DFT results

r2SCAN ΔSCF on r2SCAN+rVV10 geometries predicts that a surface Hf atom (bonded to 7 O, and to Cl of the adsorbate; 1.8 Å below the adsorbate-free surface's top heavy atom) beside intact adsorbed ZrCl4 on hydroxylated (-111) surface of monoclinic HfO2 with 2.3 terminal and 2.3 bridging OH groups per nm² (adsorption density 0.76 nm⁻²) (remark: its lab check passed, but had no case like this; its calibration, in a metal, may not carry over; at best metastable, as a reacted form is lower; a bond of the surface opens; less sure for a transition metal in a compound) has a core-level Hf 4f7/2 binding energy (from the vacuum level of the adsorbate-free surface, calibrated to one measured line) of 21.46 eV. PBEsol ΔSCF on r2SCAN+rVV10 geometries gives a Hf atom (bonded to 4 Cl, and to 2 O of the surface) of intact adsorbed HfCl4 on bare non-crystalline Al2O3 (adsorption density 0.90 nm⁻²) (remark: its lab check passed, but had no case like this; one small patch, and a learned potential made the glass; its calibration, in a metal, may not carry over; at best metastable, as a reacted form is lower; less sure for a transition metal in a compound) a core-level Hf 4f7/2 binding energy (from the vacuum level of the adsorbate-free surface, calibrated to one measured line) of 22.80 eV. PBEsol ΔSCF on r2SCAN+rVV10 geometries predicts that a Hf atom (in C9H17HfN2; bonded to 2 N and 5 C, and to N of the surface) of the adsorbed product of the step HfCp(NMe2)3 → Hf(C5H5)(NMe2)2* + NMe2* on bare TiN(100) (coverage 0.86 per nm²) (remark: its lab check passed, but had no case like this; the program warned about the relaxation's electronic state; its calibration, in a metal, may not carry over; the product may have lower forms; less sure for a transition metal in a compound) has a core-level Hf 4f7/2 binding energy (from the Fermi level, calibrated to one measured line) of 15.37 eV. PBEsol ΔSCF on r2SCAN+rVV10 geometries predicts that a Hf atom (in C7H11HfO2; bonded to 2 O and 5 C, and to O of the surface) of the adsorbed product of the step O-Hf(MeCp)2(OMe)* + H2O → O-Hf(MeCp)(OH)(OMe)* + MeCpH (earlier: Hf(MeCp)2Me(OMe) binds at O-H and loses Me as CH4) on hydroxylated α-cristobalite SiO2(101) (single silanols, 4.9 OH/nm²) (adsorption density 0.61 nm⁻²) (remark: its lab check passed, but had no case like this; its calibration, in a metal, may not carry over; the product may have lower forms; less sure for a transition metal in a compound) has a core-level Hf 4f7/2 binding energy (from the vacuum level of the adsorbate-free surface, calibrated to one measured line) of 21.82 eV. HSE06 ΔSCF on r2SCAN+rVV10 geometries predicts that a Hf atom (in Cl3Hf; bonded to 3 Cl, and to 3 O of the surface) of the adsorbed product of the step O-H* + HfCl4 → O-HfCl3* + HCl on hydroxylated hexagonal La2O3(0001), with 10.0 OH per nm² (coverage 0.83 per nm²) (remark: its lab check passed, but had no case like this; one of several forms of this termination; the surface is metastable, as it has a lower form; its calibration, in a metal, may not carry over; the product may have lower forms; a little less sure, as it converged slowly; less sure for a transition metal in a compound) has a core-level Hf 4f7/2 binding energy (from the vacuum level of the adsorbate-free surface, calibrated to one measured line) of 20.27 eV.